Simulation summary

HfRhP in F-43m
functional: GGA-PBEsol
lowest q = 0 optical phonon frequency ν_opt (minus sign if imaginary): 213.6 cm^-1
linear birefringence (e-ray index minus o-ray index): 0.000

InBPSb in R3m
functional: GGA-PBEsol
lowest q = 0 optical phonon frequency ν_opt (minus sign if imaginary): 62.82 cm^-1

Al4NP3 in No. 38
functional: GFN1-xTB (tight binding)
lowest q = 0 optical phonon frequency ν_opt (minus sign if imaginary): 87.00 cm^-1

Ba2TiSnO6 in No. 225
functional: r²SCAN
lowest q = 0 optical phonon frequency ν_opt (minus sign if imaginary): 126.4 cm^-1
directionally averaged lattice thermal conductivity κL at 300 K: 8.293 W/(m·K)
average lattice thermal conductivity of the isotopically pure crystal at 300 K: 8.371 W/(m·K)

Ag2HgCl2Br2 in No. 5
functional: MACE-MPA-0 (machine-learned potential)
lowest q = 0 optical phonon frequency ν_opt (minus sign if imaginary): 24.51 cm^-1

ordered Mg0.2Hg0.8S0.8Se0.2 in No. 160
functional: PET-OMAD-S (machine-learned potential)
lowest q = 0 optical phonon frequency ν_opt (minus sign if imaginary): 15.66 cm^-1

SrCaNBr in No. 164
functional: r²SCAN
lowest q = 0 optical phonon frequency ν_opt (minus sign if imaginary): 52.30 cm^-1
orientationally averaged electronic relative permittivity εr,∞: 4.565
mean long-wavelength refractive index: 2.137
linear birefringence (e-ray index minus o-ray index): -0.038

ordered Mg0.5Zn0.5Hf0.5Ti0.5N2 in No. 10
functional: r²SCAN
lowest q = 0 optical phonon frequency ν_opt (minus sign if imaginary): -205.3 cm^-1

Na2MgSnSe4 in No. 82, at a pressure of 1.5 GPa
functional: r²SCAN
lowest q = 0 optical phonon frequency ν_opt (minus sign if imaginary): 57.65 cm^-1
orientationally averaged electronic relative permittivity εr,∞: 4.767
mean long-wavelength refractive index: 2.183
linear birefringence (e-ray index minus o-ray index): -0.032

ordered AlP0.75As0.25 in No. 121, uniaxial [001] strain of -1.2%
functional: GGA-PBEsol
lowest q = 0 optical phonon frequency ν_opt (minus sign if imaginary): 118.8 cm^-1
directionally averaged lattice thermal conductivity κL at 300 K: 39.44 W/(m·K)
phonon thermal conductivity κph in the plane normal to c at 300 K: 40.63 W/(m·K)
c-axis lattice thermal conductivity at 300 K: 37.05 W/(m·K)
average lattice thermal conductivity of the isotopically pure crystal at 300 K: 39.44 W/(m·K)

ZrTiRh in P4/nmm
functional: HSE03
lowest q = 0 optical phonon frequency ν_opt (minus sign if imaginary): 92.65 cm^-1

YScInN3 in No. 44
functional: PET-OMat-S (machine-learned potential)
lowest q = 0 optical phonon frequency ν_opt (minus sign if imaginary): 116.1 cm^-1